Simulation summary

Al3GaN4 [Pm-3m] by WC (remark: doubtful: it includes the strain energy of another functional's geometry) -> ΔE_mix vs. Fm-3m AlN and Fm-3m GaN 27.68 meV atom⁻¹